Computed values

## Gd₃CuO₆ (space group P1̄)
r²SCAN+U with independent particles and r²SCAN+U's gap results
polarization anisotropy of the absorption onset: 0.11 eV
high-frequency dielectric constant ε∞ in the independent-particle approximation: 6.18
abs. coeff. (589 nm): 18.77 per μm
theoretical maximum solar cell efficiency for a film 30 nm thick: 9.52 %

## CuAlGeSe4 (space group I-4)
r²SCAN+rVV10 with independent particles and HSE06's gap results
polarization anisotropy of the absorption onset: 0.16 eV
high-frequency dielectric constant ε∞ in the independent-particle approximation: 7.75
theoretical maximum solar cell efficiency for a film 500 nm thick: 17.6 %
abs. coeff. (589 nm): 0.00 per μm

## Ag₂HgSiO₄ (space group Fmm2)
r²SCAN+rVV10 with independent particles and HSE06's gap results
polarization anisotropy of the absorption onset: 0.32 eV
high-frequency dielectric constant ε∞ in the independent-particle approximation: 4.48
theoretical maximum solar cell efficiency for a film 500 nm thick: 20.5 %
abs. coeff. (589 nm): 3.69 per μm

## BeZnSi₂P₄ (space group I4̄)
r²SCAN+rVV10 with independent particles and HSE06's gap results
polarization anisotropy of the absorption onset: 0.01 eV
high-frequency dielectric constant ε∞ in the independent-particle approximation: 8.86
theoretical maximum solar cell efficiency for a film 500 nm thick: 6.8 %
abs. coeff. (589 nm): 0.08 per μm

## orthorhombic Ca₂Si
r²SCAN with independent particles and HSE06's gap results
polarization anisotropy of the absorption onset: 0.49 eV
high-frequency dielectric constant ε∞ in the independent-particle approximation: 12.82
theoretical maximum solar cell efficiency for a film 500 nm thick: 10.8 %
abs. coeff. (589 nm): 54.79 per μm

## chalcopyrite ZnGeP₂ (space group I4̄2d)
r²SCAN with independent particles and HSE06's gap results
polarization anisotropy of the absorption onset: 0.08 eV
high-frequency dielectric constant ε∞ in the independent-particle approximation: 9.93
theoretical maximum solar cell efficiency for a film 500 nm thick: 10.3 %
abs. coeff. (589 nm): 0.00 per μm
measured: electronic permittivity = 10.07 (chalcopyrite)

## SrSn₃S₄ (space group R3m), gap: HSE06, wavelength: 589, thickness: 500
r²SCAN with independent particles and HSE06's gap results
polarization anisotropy of the absorption onset: 0.10 eV
abs. coeff. (589 nm): 10.54 per μm
theoretical maximum solar cell efficiency for a film 500 nm thick: 28.6 %
high-frequency dielectric constant ε∞ in the independent-particle approximation: 9.23

## ordered MgTe₀.₅Se₀.₅ (space group R3m)
r²SCAN+rVV10 with independent particles and HSE06's gap results
polarization anisotropy of the absorption onset: 0.31 eV
high-frequency dielectric constant ε∞ in the independent-particle approximation: 4.84
theoretical maximum solar cell efficiency for a film 500 nm thick: 5.4 %
abs. coeff. (589 nm): 0.00 per μm

## CdBeS2 (space group Pna21), gap: HSE06, wavelength: 589, thickness: 500
r²SCAN with independent particles and HSE06's gap results
polarization anisotropy of the absorption onset: 0.10 eV
abs. coeff. (589 nm): 0.00 per μm
theoretical maximum solar cell efficiency for a film 500 nm thick: 0.7 %
high-frequency dielectric constant ε∞ in the independent-particle approximation: 5.23
Abbe number: 19.9

## spinel ZnIn₂O₄ (space group Fd3̄m), gap: own, wavelength: 589, thickness: 500
r²SCAN+rVV10 with independent particles and r²SCAN+rVV10's gap results
polarization anisotropy of the absorption onset: 0.00 eV
abs. coeff. (589 nm): 0.11 per μm
theoretical maximum solar cell efficiency for a film 500 nm thick: 12.8 %
high-frequency dielectric constant ε∞ in the independent-particle approximation: 4.25

## KPt₂S₃ (space group R3̄m), gap: HSE06, wavelength: 1550, thickness: 500
r²SCAN with independent particles and HSE06's gap results
polarization anisotropy of the absorption onset: 0.11 eV
abs. coeff. (1550 nm): 0.00 per μm
theoretical maximum solar cell efficiency for a film 500 nm thick: 19.9 %
high-frequency dielectric constant ε∞ in the independent-particle approximation: 7.63

## Cu2Ga2Se3S (space group C2), gap: HSE06, wavelength: 589, thickness: 500
r²SCAN+rVV10 with independent particles and HSE06's gap results
polarization anisotropy of the absorption onset: 0.16 eV
abs. coeff. (589 nm): 4.58 per μm
theoretical maximum solar cell efficiency for a film 500 nm thick: 27.3 %
high-frequency dielectric constant ε∞ in the independent-particle approximation: 7.75